First-principles data

[ωB97M-V//ωB97X-D3(BJ)] the gas-phase dissociation HfF4(AsH3)⁺ (in loosely held pieces) → HfF3(AsH3)⁺ + F (remark: not checked against measurements): ΔE_diss(0 K) = 3.47 eV
[PBEsol ΔSCF on r2SCAN+rVV10 geometries] clean amorphous InGaZnO4 surface, Cl atom (bonded to Hf, and to Ga of the surface) of intact adsorbed HfCl4, adsorbed at an areal density of 0.86/nm² (remark: not checked against measurements; one small patch, and a learned potential made the glass): ΔBE(Cl 2p3/2) vs. Cl bonded to Hf in HfCl4(g) = -1.45 eV
[ωB97M-V/SMD//B3LYP-D4] first intermediate of Si–O bond scission in Si(OH)2F-OSiH3 (SiO2 cluster model) by aqueous H2PO4⁻, 3 further explicit waters, etchant at 1 mol/L, associative path; at this point: adduct: Si-O WBO (bond to leaving group) = 0.67, IAO charge on the central Si atom = 1.91 e, IAO-derived partial atomic charge on the O being displaced = -1.03 e
[PBEsol ΔSCF on r2SCAN+rVV10 geometries] hydroxylated wurtzite ZnO(0001), with 5.6 bridging OH per nm², C atom (in C6H18N3Sn; bonded to 3 H and N; one of 6 alike) of the adsorbed product of the step O-H* + Sn(NMe2)4 → O-Sn(NMe2)3* + HNMe2, coverage 0.92 per nm² (remark: its lab check passed, but had no case like this; the slab has an unscreened polarization field; the slab's own field lowers the top's lines by roughly 0.2 eV against the substrate's; the product may have lower forms): BE(C 1s) relative to E_vac of the surface prior to adsorption (single-line experimental calibration) = 288.95 eV
[TASK] Si dangling-bond center (•Si≡N3) with its Si replaced by Al near the interface between SiO2 and the underlying Si3N4, 2.0 Å deep in a-Si3N4, measured from interface 1 (remark: one site in one model; a metastable level in HSE06; the glass itself may hold the carrier; a nearby site is lower; a lower state of another sort isn't counted; the same calculation in HSE06 missed its lab check): (-1/-2) charge transition level above the VBM of amorphous Si3N4 = 3.96 eV, (-2/-3) charge transition level above the VBM of amorphous Si3N4 = 3.77 eV
[r²SCAN] non-crystalline In-Ga oxide of metal composition In:Ga = 1:5, Ga atom (neighbours O at 1.90, 1.90, 1.97, 1.99 and 2.02 Å; nearest metal Ga at 2.88 Å; 5.86 Å from the defect) at an O vacancy holding one H (charge 0; as H on metal; the missing O was bonded to 3 Ga; nearest metals Ga at 1.7 Å, Ga at 1.9 Å, Ga at 2.2 Å, In at 3.1 Å and Ga at 3.4 Å) (remark: not checked against measurements; a learned potential made the glass; this method's Ga and In couplings were 30 to 70% too small in two measured radicals; the isotropic part lacks core polarization; this form is never the stable one in HSE06): isotropic ⁶⁹Ga hyperfine interaction A_iso = 171 MHz, smallest-magnitude principal component of the ⁶⁹Ga HFC tensor = 166 MHz, ⁶⁹Ga hyperfine coupling Ayy (intermediate-magnitude principal value) = 167 MHz, gallium-69 principal hyperfine parameter A of largest magnitude = 182 MHz
[ωB97M(2)//PBE0-D3(BJ)] gas-phase reaction Hf(OMe)4(SMe2) → Hf(OMe)4 + Me2S (remark: not checked against measurements): bond strength as the dissociation enthalpy at T = 298 K = 43.0 kJ/mol
[r2SCAN on HSE06 geometries] zinc-blende SiGe in F-43m, vacancy of Ge, an ordered alloy, charge -2, spin 1, about D2d symmetry, nucleus: Si with 4 Ge at 2.40 to 2.41 Å, 4.19 Å from the atom with the most spin, mean of 8 alike (remark: a lower, rearranged state exists; the state is in doubt; the isotropic part lacks core polarization): isotropic part of the ²⁹Si hyperfine tensor = -6.93 MHz, anisotropic part b of the silicon-29 hyperfine interaction (where A∥ = a + 2b) = -1.19 MHz